First-principles data

Calculations on the C(Si)–V(Si) complex in elemental silicon (charge -2, C1 but nearly Cs symmetry, local vibrational mode: the 2nd highest of 2) with r²SCAN (remark: the ground state's spin is unsure) yield a harmonic vibrational wavenumber of 778 cm⁻¹, a harmonic frequency calculated in the 64-atom host supercell with one k-point of 746 cm⁻¹, a harmonic frequency with ¹³C substituted for ¹²C at the defect C atom of 754 cm⁻¹ and a wavenumber ν̃ in the harmonic approximation (Si-30 replacing one Si-28 atom 1.87 Å away from the defect's C) of 775 cm⁻¹.

With RPBE on rescaled r2SCAN geometries, we obtain for an unsupported (111) film with a thickness of 1.24 nm, made of cubic copper in #225 (6-atomic-layer slab, ordered N adsorption on the top side at a coverage of 9 × 10¹⁴ atoms/cm², conduction along [101̄] at 300 K) (remark: not checked against measurements) a conductance per unit width in the ballistic limit of 11.6 G₀/nm, an area-normalized ballistic conductance of 0.704 ×10¹⁵ S/m², a ballistic conductance per area normalized to the bulk value of 0.630, a conductivity normalised by its bulk value at the same constant τ of 0.399 and a ballistic conductance relative to the clean film along the same crystal direction of 0.617.

Calculations on the reaction OH* + Hthd → thd* + H2O (Hthd = 2,2,6,6-tetramethyl-3,5-heptanedione (enol)) on methylated amorphous SiO₂ with 2.8 × 10¹⁴ Si-CH₃/cm² and 1.4 × 10¹⁴ OH/cm² (SiOCH model) (simulation cell cross-section 1.45 nm²) with optB88-vdW//r2SCAN+rVV10 (remark: not checked against measurements; one patch of a glass that a learned potential made; the slab may have a lower form) yield a ΔE_rxn (separated reactants → separated products) of -0.35 eV.

Calculations on a Ga atom (with a share of the trapped electrons; neighbours O at 1.83, 1.88 and 1.94 Å; nearest metal Ga at 2.48 Å; 1.69 Å from the defect) at an O vacancy (charge 0; the missing O was bonded to 1 In and 2 Ga; nearest metals Ga at 1.4 Å, Ga at 1.7 Å, In at 2.3 Å, Ga at 3.5 Å and Zn at 3.6 Å) in amorphous InGaZnO_x (In/Ga/Zn molar ratio 2/3/1) with r2SCAN ΔSCF (remark: not checked against measurements; a learned potential made the glass) yield a ΔEB(Ga 2p) with respect to the pristine-film Ga average of -0.29 eV.

Calculations on Cl substituting for Ir at the Σ3 (111)[1-10] symmetric tilt grain boundary in CsCl-type IrAl (one solute atom per 0.62 nm²) with GGA-PBEsol (remark: not checked against measurements; the fracture surfaces are metastable) yield a Rice-Wang embrittlement energy per solute atom, signed negative for embrittlers and positive for cohesion enhancers, solute at its lowest-energy site on either fracture surface of -4.24 eV.

Calculations on OH on NH-terminated TiN(111), with 1 ML NH in the next-layer N sites (non-dissociative adsorption, θ = 1.08 nm⁻²) with r2SCAN+rVV10 (remark: not checked against measurements; an idealized termination; a bond of the surface opens) yield an adsorption energy, negative when adsorption is favourable of -2.94 eV.

Calculations on the reaction Y(NMe2)2* + F* + Ga(NMe2)3(g) → Y(NMe2)3* + GaF(NMe2)2(g) at a top Y atom (originally bonded to 8 F) on YF3(010) (1.66 nm² cell) with HSE06-D3(BJ)//r2SCAN+rVV10 (remark: not checked against measurements; a state may be metastable) yield a ΔE of ligand uptake of 2.63 eV.

Calculations on the reaction cyclo[C(CH2CH3)(SiCl)CHCHCHCH]* → (EtCp)* + SiCl* on Ni/Si-terminated NiSi(010) (axes b < a < c) with rev-vdW-DF2 (remark: this method missed its lab check) yield an activation energy from the adsorbed reactant of 0.72 eV.

Calculations on gaseous TiCp(NH2)3⁺ (doublet, rearranged, cation of: triamido(cyclopentadienyl)titanium) with ωB97X-D3(BJ) yield a zero-point energy EZP of 4.480 eV.

With B2GP-PLYP-D3(BJ)//ωB97X-D3(BJ), we obtain for the NbOBr⁺ + Br + 2e⁻ channel in electron ionization of gaseous NbOBr₂ (remark: not checked against measurements) a reaction threshold energy from thermochemistry at 0 K of 11.97 eV.

Calculations on V_O–2H complex near the interface of a-Al₂O₃ on a-InGaZn₄O₇ (d_int = 0.7 Å (in a-Al₂O₃, from interface #1)) with HSE06 (remark: one site in one model; one charge is only metastable; the passivant doesn't stay bonded at the defect; includes a wider rearrangement of the stack; this method missed its lab check) yield a defect level (+4/+3) above EV of a-InGaZn₄O₇ of 4.30 eV and a defect level (+4/+2) above EV of a-InGaZn₄O₇ of 2.70 eV.

Calculations on the gas-phase dissociative electron attachment e⁻ + RuCp(allyl)(CO) → Ru(allyl)(CO) + Cp⁻ with r2SCAN-D4//ωB97X-D3(BJ) (remark: not checked against measurements) yield a reaction threshold energy from thermochemistry at 0 K of 2.47 eV.

With HSE06 on r2SCAN+rVV10 geometries, we obtain for brookite-phase TiO₂ with 3 of the Ti sites in 8 formula units occupied by Si (one quasi-random structure, cell and atomic positions fully optimized) (remark: the same calculation in r2SCAN+rVV10 missed its lab check; these methods wrongly put other TiO2 phases below rutile; the brookite cell's phonons weren't tested) a ΔE_tot w.r.t. the rutile-type phase of 0.8 meV per formula unit.

With scalar-relativistic r2SCAN, we obtain for a neutral Br atom interacting with a neutral Tl atom in vacuum (lowest-lying state found, measured from the free-atom dissociation limit) (remark: not checked against measurements) an interaction energy at a separation of 0.35 Å of 9702.2 eV, an interaction energy at a separation of 0.4 Å of 6703.5 eV, an interaction energy at a separation of 0.45 Å of 4730.0 eV, an interaction energy at a separation of 0.5 Å of 3367.5 eV, an interaction energy at a separation of 0.6 Å of 1808.7 eV and an interaction energy at a separation of 0.7 Å of 1052.7 eV.

With HSE06 on r2SCAN geometries, we obtain for a Ga atom (neighbours O at 1.80, 1.84, 1.87 and 1.87 Å; nearest metal Zn at 2.93 Å; 4.58 Å from the defect) at an O vacancy (charge +1; the missing O was bonded to 2 Ga and 1 Zn; nearest metals Ga at 1.8 Å, Zn at 2.5 Å, Ga at 2.7 Å, Zn at 3.6 Å and Ga at 3.7 Å) in amorphous Ga-Zn oxide (Ga:Zn = 1:1) (remark: a learned potential made the glass; this form is never the stable one in HSE06) an integrated s spin density within the atom's PAW sphere of 0.003 electrons, an on-site p spin magnetisation within the PAW radius of 0.004 electrons and a d contribution to the atomic spin moment inside the PAW sphere of 0.001 electrons.

Calculations on an inhibitor layer of aniline (bound by aniline → C6H6N* + H*) on bare C54-phase TiSi₂(001) (simulation cell cross-section 1.57 nm²) with optB88-vdW//r2SCAN+rVV10 (remark: r2SCAN+rVV10 missed its lab check on layers' densities and losses; the slab has a lower form) yield an incremental reaction energy per molecule from 0 to 0.6 molecules per nm² of -1.70 eV, an incremental reaction energy per molecule from 0.6 to 1.3 molecules per nm² of -1.71 eV, an incremental reaction energy per molecule from 1.3 to 1.9 molecules per nm² of -1.71 eV, an incremental reaction energy per molecule from 1.9 to 2.6 molecules per nm² of -1.44 eV, an incremental reaction energy per molecule from 2.6 to 3.2 molecules per nm² of -1.36 eV and an incremental reaction energy per molecule from 3.2 to 3.8 molecules per nm² of -1.51 eV.

Calculations on the gas-phase dissociative ionization e⁻ + SnHCl3 → SnCl3⁺ + H + 2 e⁻ with ωB97M-V//ωB97X-D3(BJ) (remark: not checked against measurements) yield a reaction threshold energy from thermochemistry at 0 K of 11.61 eV.

With ωB97M-V/SMD//B3LYP-D4 with no outer waters, we obtain for aqueous [Ni(C2H5O7P2)(H2O)4]⁻ (octahedral, triplet, ligand bound by 2 phosphoryl O, protonated at alcohol O and phosphoryl O; ligand, in any protonation state: 1-hydroxyethane-1,1-diphosphonate) an orbital energy of the HOMO of -9.275 eV, an ε_LUMO (orbital may be diffuse) of 0.644 eV, a ΔE_solv (continuum model) of -464.0 kJ/mol and a μ (center-of-mass origin) of 21.34 D.

With RPBE//rev-vdW-DF2, we obtain for the reaction iPr-amd* → CH3CH(CH3)NC(CH2)NCH(CH3)CH3* + H* on Si-terminated CoSi2(111) (iPr-amd: N,N'-diisopropylacetamidinate) an activation energy from the adsorbed reactant of 0.88 eV.

Calculations on adsorbed CH₃C(C)NH₂ on Rh(111) with rev-vdW-DF2 yield a net Bader charge of the adsorbate of -0.21 e, a ΔΦ upon adsorption (1 adsorbate per 1.01 nm²) of -1.07 eV and an ω_max of the adsorbate (harmonic) of 3402 cm⁻¹.

Calculations on the 180° domain wall on (010) in polar orthorhombic (Pca21) Hf₀.₅Zr₀.₅O₂ (with the tetragonal pattern kept and the polar layers shifted by half a cell, cations ordered in planes that alternate along c, at +1% biaxial strain across the polar axis) with GGA-PBEsol (remark: not checked against measurements) yield a γDW of 293.7 mJ/m², an Eb for whole-wall migration by one step, oxygen staying within its cation tetrahedron of 53.5 mJ/m² and a cross-wall polarization change (O staying in its cation tetrahedron) of 101.8 μC cm⁻².

With r²SCAN, we obtain for C on O's site next to N on O's site in beta-Ga2O3 in C2/m (charge +3, at a 3-fold site of O, C1 symmetry, local vibrational mode: the 2nd highest of 2, mainly a stretch of O-C) (remark: its lab check passed, but had no case like this; the structure may be metastable in r2SCAN) a harmonic ¹⁴N → ¹⁵N isotope shift for the defect N atom of -1.1 cm⁻¹, a harmonic isotopic shift Δν relative to ¹²C on ¹³C labeling of the defect's C atom of -26.2 cm⁻¹ and a harmonic isotopic shift on replacing ¹⁶O with ¹⁸O at a site 1.37 Å from the defect's C of -16.0 cm⁻¹.

Calculations on Cl on O's site in amorphous In-Ga-Zn oxide (In:Ga:Zn = 10:1:1) (at an O site originally bonded to Ga at 1.86 Å, In at 2.18 Å, In at 2.24 Å, In at 2.28 Å, Fermi level at the conduction band minimum, against ½Cl2 and ½O2) with DD-PBE0 (remark: a learned potential made the glass; not checked against measurements; one site in one model; the ion has left its site, so it's more like an interstitial near a neutral vacancy; includes a lasting rearrangement of the glass) yield a ΔEf (charge -1) of 2.41 eV.

With PBE0-D3(BJ), we obtain for the gas-phase reaction B(NEtMe)3 + H2O → B(NEtMe)2(OH) + HNEtMe (remark: not checked against measurements; the barrier from the reactants' complex may be much higher) a one-step activation enthalpy at 298 K relative to the separated reactants of 96.6 kJ/mol and a ΔS‡ (298 K, 1 bar), one step, relative to separated reactants of -148 J/(mol K).

Calculations on a Hf atom (bonded to 7 O at 2.04 to 2.23 Å; 3.4 Å into the amorphous HfO2 from the interface at the N face (000-1) of GaN) in a stack of HfO₂ on (0001) GaN with HSE06 ΔSCF (remark: atoms' shifts narrowly missed their lab check; one small model of the interface; the frozen core made Hf's shifts 21% too large in test molecules) yield a core-level shift (CLS) of Hf 4f from its mean binding energy at interior sites of the amorphous HfO₂ of -0.42 eV.

Calculations on the surface step Al(Me-amd)(C₂H₅)* → Al(C₂H₅)* + Me-amd* on the Al/Ni-terminated NiAl(110) surface (Me-amd: N,N'-dimethylacetamidinate) with r2SCAN+rVV10//rev-vdW-DF2 (remark: this method puts whole depositions too far uphill) yield a ΔE_rxn (species adsorbed separately) of 0.40 eV.

Calculations on the band of the O-H stretch of hydrogen-bonded OH bonded to two Al and Mo (the lower in wavenumber of 2 such; one mode per cell) at the reacting site after the step O-H* + MoOCl4 → O-MoOCl3* + HCl on hydroxylated (0001) surface of α-Al₂O₃ at a bridging OH coverage of 15.3 nm⁻² (supercell cross-section 1.4 nm²) with r2SCAN+rVV10 (remark: the product may have lower forms) yield a mean bond length ⟨r⟩ of the stretching bonds of 0.983 Å, an axial component of the bond's Cartesian interatomic force constant of 40.2 eV/Å² and a hydrogen-bonded H···O separation of 2.05 Å.

Calculations on a parallel bilayer of GaSe-type AlTe on InSe in AbbA CaaC stacking (sites lettered from the bottom, anions in capitals, strained to a common lattice) with optB86b-vdW (remark: not checked against measurements) yield an out-of-plane potential difference (top minus bottom, in vacuum) of 177.3 mV, a rigid-layer shear mode frequency of 13.3 cm⁻¹ and a wavenumber of the rigid-layer breathing mode of 23.9 cm⁻¹.

With LDA, we obtain for brookite TiO₂ with 2 Lu substituting for Ti and 1 O vacancy per 8 formula units (relaxed to zero stress, lowest-energy configuration sampled) (remark: the same calculation in r2SCAN+rVV10 missed its lab check; the brookite cell is partly reconstructed; these methods wrongly put other TiO2 phases below rutile; the brookite cell's phonons weren't tested) a ΔE_tot w.r.t. the rutile-type phase of -153.0 meV per formula unit.

With harmonic transition-state theory on RPBE//rev-vdW-DF2, we obtain for the surface reaction MoOCl(ads) → MoO(ads) + Cl(ads) on the Mo/N-terminated (001) plane of β-Mo₂N (remark: the saddle has no imaginary mode on a rigid slab) a log10 of the forward rate constant in s⁻¹ at 200 °C of 0.7, a log10 of the forward rate constant in s⁻¹ at 300 °C of 2.9, a log10 of the forward rate constant in s⁻¹ at 400 °C of 4.4 and a log10(k_rev/s⁻¹) at 300 °C, per site at unit coverages of 11.0.

Calculations on interstitial Zn in zinc-blende SiGe in F-43m (an ordered alloy, net spin 0 μB at charge +2 and 1 μB at charge +1) with HISS yield a ΔQ (+2/+1) of 0.40 amu^½ Å and a maximum ionic displacement between the +2 and +1 charge states of 0.01 Å.

Calculations on a van der Waals heterostructure of monolayer BN on polar monolayer In₂Te₃ (α-In₂Se₃ structure) (√3×√3 on 1×1 cells, rotated by 30°, the polar layer strained to fit, as the polar layer's dipole switches from away from BN to toward it) with rev-vdW-DF2 (remark: not checked against measurements) yield an energy difference per unit area (final minus initial) of 0.36 meV Å⁻², a Δ[φ(vacuum above) − φ(vacuum below)] of 1.641 V, a variation of the valence band offset (VBO), taken as the edge of BN minus that of the polar layer of -0.803 eV, a change in conduction band offset (BN CBM minus polar-layer CBM) of -0.796 eV and an atom-averaged electrostatic potential shift, BN minus polar layer of 0.797 V.